| Formula | Symmetry | System | Theory | Remark | Result |
|---|---|---|---|---|---|
| the gas-phase ligand exchange SiH(N(CH3)2)3 + Al(CH3)3 → Si(CH3)(N(CH3)2)3 + AlH(CH3)2 | - | - | PW6B95-D3(BJ)//ωB97X-D3(BJ) | not checked against measurements | heat of reaction ΔH at 298 K -1.3 kJ/mol |
| InGaZnO4 (amorphous, low density, 4.75 g/cm³) | - | O atom (of a hydroxyl; neighbours Ga at 1.81 Å (which has 4 O), Zn at 1.98 Å (4 O); H at 0.966 Å; 0.97 Å from the defect) at interstitial H (charge +1; as a hydroxyl; nearest metals Ga at 2.4 Å, Zn at 2.6 Å, Ga at 3.2 Å, In at 3.2 Å and Ga at 3.4 Å) | r2SCAN ΔSCF | a learned potential made the glass; includes a lasting rearrangement of the glass; without the cell's charged background, about 0.2 eV higher per unit of positive charge | core-electron binding energy shift ΔCEBE of O 1s from the O mean in the defect-free film 1.65 eV |
| ion-pair production in the gas phase (e + Ru(OH)3 → Ru(OH)2⁺ + OH⁻ + e) | - | - | CCSD(T)//ωB97X-D3(BJ) | not checked against measurements; a ground state's spin is unsure | thermochemical threshold E_th(0 K) 9.98 eV |
| gas-phase dissociation AsH2(iPr) → AsH(iPr) + H | - | - | ωB97M-V//ωB97X-D3(BJ) | not checked against measurements | energy required to break the bond at T = 0 K 3.07 eV |
| gaseous Ir(MeCp)(C4H6)⁻ | - | doublet, rearranged, anion of: (butadiene)(methylcyclopentadienyl)iridium | ωB97X-D3(BJ) | the ion is at best metastable | Hirshfeld charge of the iridium atom 0.02 e; Hirshfeld atomic spin population of iridium 0.72 |
| CuAu-type As2GaIn | - | substitutional Pt impurity at the Ga site (Pt_Ga), M_tot = 0 μ_B at q = +1, M_tot = 1 μ_B at q = 0 | DD-r2SCAN | the spin is unsure; such barriers missed their lab check, and real ones can be far lower | Marcus electron-capture barrier, q = +1 0.55 eV; classical hole capture barrier at charge 0 from the configuration coordinate diagram 0.08 eV; Marcus barrier for hole capture in charge state 0 0.05 eV |
| hydroxylated monoclinic HfO2(-111), with 2.3 terminal OH and 2.3 bridging OH per nm² | - | surface Hf atom (bonded to 6 O; 1.5 Å below the adsorbate-free surface's top heavy atom) beside the adsorbed product of the step O-H* + (O)2Hf(C5H5)(NMe2)* → (O)3Hf(C5H5)* + HNMe2 (earlier: HfCp(NMe2)3 binds at O-H and loses NMe2 as HNMe2, then the grafted group loses NMe2 as HNMe2 to another O-H), coverage 0.76 per nm² | HSE06 ΔSCF on r2SCAN+rVV10 geometries | its lab check passed, but had no case like this; the product may have lower forms; less sure for a transition metal in a compound | Hf 4f7/2 BE shift from the substrate signal 0.45 eV |
| adsorbate-free Mo(110) | - | surface Mo atom (bonded to H and 10 Mo, and to C of the adsorbate; level with the adsorbate-free surface's top heavy atom) beside reacted AlEt3 (split into C4H10Al (on Mo) and C2H5 (on Mo)), at a coverage of 0.89/nm² | r2SCAN+rVV10 | other products may be lower | d(Mo–H) 2.08 angstrom; lower end of the Mo–Mo bond-length range 2.66 angstrom; longest Mo–Mo bond length 3.16 angstrom; substrate–adsorbate bond distance d(Mo–C) 2.40 angstrom |
| H2F3⁻ attack on SiH(SiH3)2-H (a cluster representing silicon) with Si–H cleavage in water | - | plus 3 explicit H2O, etchant conc. 1 M, proceeding associatively | PBE0-D3(BJ)/SMD//B3LYP-D4 | this method missed its lab check | Gibbs energy of activation at 25 °C taken as the largest increase from the reactants or any preceding minimum 74.0 kJ/mol; log10(k_Eyring/s⁻¹) per bond at 25 °C with 1 mol/L etchant -0.2 |
| organosilicate glass (SiCOH) with CH3/Si = 1 (Si22C22O33H66 model) | - | reaction Si-CH3 + HF → Si-F + CH4 of one molecule with one Si-CH3 bond, unreacted host alone, ahead of attack on Si (linked to 3 O, 1 C) with C leaving (linked to 3 H, 1 Si, at 110°/111°/112° to the bond), for one representative linkage of 1.84 Å | r2SCAN+rVV10 | the glass is a bond-switching model | QTAIM charge of the attacked Si center 3.16 e; Bader charge on the leaving C atom -0.74 e |
| a-Ta2O5 slab with 4.7 surface OH per nm² | - | reaction O-H* + HfCl4 → O-HfCl3* + HCl at a full inhibitor layer of (dimethylamino)trimethylsilane (bound by SiMe3(NMe2) + H* → SiC3H9* + C2H7N; 3.9 per nm²), less one molecule per cell,, in-plane cell area 1.27 nm², pressure of the gas 10 Pa | transition-state theory on ωB97M-V//r2SCAN+rVV10 | not checked against measurements; one patch of a glass that a learned potential made; the slab has a lower form; with estimated vibrations | log10 of the net rate per site in s⁻¹ at 150 °C, ignoring competing reactions -1.1; log10 of the net rate per site in s⁻¹ at 250 °C, ignoring competing reactions -1.0; log10 of the net rate per site in s⁻¹ at 350 °C, ignoring competing reactions -0.9 |
| Ir(CH2CHCH2)(CO)* on Al/Ir-terminated IrAl(110) | - | - | rev-vdW-DF2 | this method missed its lab check | formation energy w.r.t. Ir(s) + CH4(g) + H2O(g) + H2(g) 3.62 eV |
| bare Si(100), with buckled dimers (p(2×2)) versus amorphous HfO2 with 6.7 OH per nm² | - | initial uptake of SiH4 with no inhibitor, precursor at 10 Pa | transition-state theory on HSE06-D3(BJ)//r2SCAN+rVV10 (no better than guessing on published processes) | r2SCAN+rVV10 missed its lab check on sticking probabilities; first steps on ideal surfaces, not a film's selectivity; one patch of a glass that a learned potential made; this approach missed its lab check on selectivity | base-10 logarithm of the relative uptake rate on bare silicon versus HfO2 at 400 °C 5.0; base-10 logarithm of the relative uptake rate on bare silicon versus HfO2 at 500 °C 4.3; base-10 logarithm of the relative uptake rate on bare silicon versus HfO2 at 600 °C 3.0 |
| Rh | Fm-3m | free-standing 0.76 nm thick (100) film, 4 atomic layers, with 6.9 O atoms/nm² adsorbed in an ordered layer on the top face | RPBE on rescaled r2SCAN geometries | not checked against measurements | surface binding energy per adsorbed O atom with respect to ½ O2 (negative if favourable, not ZPE-corrected) -1.60 eV |
| otherwise H-covered Si(110) | - | band of the Si-H stretch of SiH bonded to Ge and two Si (one mode per cell) at the reacting site after the step GeH3* → GeH* + H2(g) (at two bonded surface atoms (Ge-GeH3 and Ge-H)), 1.3 nm² cell | r2SCAN+rVV10 | not checked against measurements; this method's intensities are noisy on Si and Ge, and weak ones by twofold or more; the product may have lower forms | IR intensity per cell with the field normal to the surface 4.8 km/mol |
| SiH3OC(CH3)(CHC(CH3)(O)) adsorbed on Ru/Si-terminated CsCl-type RuSi(110) | - | - | optB88-vdW//rev-vdW-DF2 | the same calculation in rev-vdW-DF2 missed its lab check; a lower, chelated state may have been missed | adsorption energy E_ads (negative = bound) -2.08 eV; formation energy relative to CH4(g), H2O(g), SiH4(g) and H2(g) 2.92 eV |
| Σ53 (6-41)[11-2] symmetric tilt grain boundary in bcc Ta | - | - | PBEsol | the same calculation in r2SCAN missed its lab check; may depend on the cell's size | GBE (grain boundary energy) 1.514 J/m² |
| amorphous Ga2O3 | - | Ga atom (bonded to 4 O; 3.20 Å from the defect) at interstitial H (charge -1; as a hydroxyl; nearest metals Ga at 2.4 Å, Ga at 2.4 Å, Ga at 2.5 Å, Ga at 2.8 Å and Ga at 3.2 Å) | r²SCAN | not checked against measurements; a learned potential made the glass; metals trap two of the electrons, and in HSE06 such forms are almost never as stable as charge +1; includes a lasting rearrangement of the glass; without the cell's charged background, about 0.2 eV higher per unit of positive charge; with the core hole its sign may differ | Ga 1s binding energy shift without final-state effects, relative to the Ga average in the defect-free film 0.28 eV; Ga 1s binding energy shift without final-state effects, relative to the same atom in the absence of the defect 0.04 eV |
| gaseous IrCp(N2) | - | name: (cyclopentadienyl)(dinitrogen)iridium | ωB97M-V without VV10//ωB97X-D3(BJ) | not checked against measurements | mean electronic polarisability at zero frequency 16.6 Å³ |
| Hf0.5Zr0.5O2 in the antipolar Pbca structure with a cation-site Ge doping level of 6.25% | - | epitaxial constraint: polar phase (001), biaxial strain -1%, orientation of lowest energy for this phase, 1 SQS, Hf15Zr15Ge2O64 | r²SCAN | not checked against measurements | energy referenced to the polar Pca21 film 10.6 meV per formula unit |
| PtSi | Pnma | interstitial N | LAK + defect scattering theory | not checked against measurements; the crystal distorts easily, so it may depend on the cell; a host atom left its site as it relaxed | Tr(Δρ_0)/(3c) (c → 0) 38.2 μΩ cm per at.% |
| the gas-phase reaction Zn(C2H5)I → Zn(C2H5) + I | - | - | a collision-limit estimate on PBE0-D3(BJ) with Lindemann falloff | not checked against measurements | log k upper limit (base 10, k in s⁻¹) at 300 °C and 100 Pa N2 -13.1 |
| reaction Hf(HN(CH3)2)(N(CH3)2)(NH)* → Hf(N(CH3)2)(NH)* + HN(CH3)2* on Hf/N-terminated HfN(100) | - | - | optB88-vdW//rev-vdW-DF2 | this method puts whole depositions too far uphill; the program warned about an electronic state | reaction energy at infinite separation of the adsorbed species -0.10 eV |
| gas-phase reaction AlH2(nPr) → AlH + C3H8 | - | - | transition-state theory on ωB97M(2)//PBE0-D3(BJ) | not checked against measurements | log10(k∞/s⁻¹) at 200 °C -16.1; log10(k∞/s⁻¹) at 300 °C -11.1; log10(k∞/s⁻¹) at 400 °C -7.5 |